{"compound": "Ca3Sb4", "space_group": "Fdd2", "method": "r2SCAN+rVV10", "formation energy from the elements [eV/atom]": -0.91}